DFT results

Compound	Case	Functional	Remark	Result
Ge solute at the fcc Cu Σ5 (001) twist grain boundary	one segregated atom for every 0.64 nm² of boundary	PBEsol	only its sign in r2SCAN was checked against measurements	Rice-Wang change in cleavage work per impurity atom (negative when embrittling), impurity at its minimum-energy site on either cleaved surface -0.41 eV
Ge at the (11-24)[1-100] symmetric tilt grain boundary in hcp Ru	one solute atom per 0.65 nm²	RPBE	only its sign in r2SCAN was checked against measurements	Rice-Wang change in cleavage work per impurity atom (negative when embrittling), impurity at its minimum-energy site on either cleaved surface -1.57 eV
P segregated to the coincidence interface between Cu(111) and Al-terminated wurtzite AlN(0001)	A = 0.72 nm² per solute, coincidence lattice of 13:9 surface meshes, azimuthal rotation 13.9°, AlN strained by -2.2% and -2.2%	r²SCAN	this method missed its lab check; an idealized interface, with no sites tried inside the AlN; the conductor would break within itself first	Rice-Wang change in work of separation per solute atom, solute on the Cu fracture surface (negative if embrittling) -0.11 eV; segregation-induced change in ideal work of fracture per unit area, solute ending up on the Cu fracture surface -0.02 J m-2
Zr at the Σ5 (310)[001] symmetric tilt grain boundary in fcc Al	one solute atom per 1.01 nm²	r²SCAN	only its sign was checked against measurements; may depend on the cell's size	Rice-Wang change in cleavage work per impurity atom (negative when embrittling), impurity left in place on cleavage 1.28 eV; Δ(2γ_int), solute left at its as-cleaved site 0.20 J m-2
Cr at the coincidence boundary between Ru (0001) and trigonal α-quartz SiO2 (0001) terminated by O	A = 0.82 nm² per solute, coincidence lattice of 13:4 surface meshes, azimuthal rotation 13.9°, SiO2 strained by -0.9% and -0.9%	r²SCAN	this method missed its lab check; an idealized interface, with no sites tried inside the SiO2; the fracture surfaces are metastable; the bare oxygen-rich face may have a lower form	Rice-Wang change in work of separation per solute atom, solute on the Ru fracture surface (negative if embrittling) 1.80 eV; segregation-induced change in ideal work of fracture per unit area, solute ending up on the Ru fracture surface 0.35 J m-2
Br segregated at the Σ5 (310)[001] symmetric tilt grain boundary in bcc Mo	one segregated atom for every 0.78 nm² of boundary	PBEsol	only its sign in r2SCAN was checked against measurements	Rice-Wang change in cleavage work per impurity atom (negative when embrittling), impurity left in place on cleavage -4.27 eV
Mn substituting for Si at the coincidence interface of Si-terminated NiSi2(111) with Ti-terminated TiN(111)	one solute atom per 0.88 nm², matched at 7:12 surface cells, rotated by 10.9°, TiN strained by -2.8% and -2.8%	r²SCAN	this method missed its lab check; an idealized interface, with no sites tried inside the TiN; the conductor would break within itself first	Rice-Wang embrittlement energy per solute atom, signed negative for embrittlers and positive for cohesion enhancers, solute ending up on the NiSi2 fracture surface 0.37 eV; areal change in work of separation caused by the solute (negative if embrittling), solute on the NiSi2 fracture surface 0.07 J m-2
Ru at the Rh(111)/bilayer graphene coincidence interface	one solute atom per 0.81 nm², matched at 13:16 surface cells, rotated by 13.9°, graphene strained by -1.6% and -1.6%	r²SCAN+rVV10	the same calculation in r2SCAN missed its lab check; an idealized interface, with no sites tried inside the graphene; the host has moments that may be an artifact	per-solute change in Griffith work of fracture with the solute retained on the graphene surface (Rice-Wang theory, negative if embrittling) 5.50 eV; ΔW_sep per area, solute on the graphene fracture surface 1.09 J m-2
substitutional Co on the Mo sublattice at the (211) twin boundary in C11b MoSi2	one segregated atom for every 0.85 nm² of boundary	PBEsol	not checked against measurements	Rice-Wang change in cleavage work per impurity atom (negative when embrittling), impurity at its minimum-energy site on either cleaved surface -1.48 eV
O at the Mo(110)/bilayer graphene coincidence interface	one solute atom per 1.12 nm², matched at 16:22 surface cells, rotated by 6.2°, graphene strained by -0.1% and -2.6%	RPBE+D4	the same calculation in r2SCAN missed its lab check; an idealized interface, with no sites tried inside the graphene; its dispersion energy is unsure; its electronic state is unsure	Rice-Wang change in work of separation per solute atom, solute on the Mo fracture surface (negative if embrittling) -0.80 eV
W substitution for Si at the (131) TB of C54 TiSi2	one impurity atom per 0.73 nm², a being the shortest cell edge and c the longest	RPBE	not checked against measurements	Rice-Wang change in cleavage work per impurity atom (negative when embrittling), impurity at its minimum-energy site on either cleaved surface 0.10 eV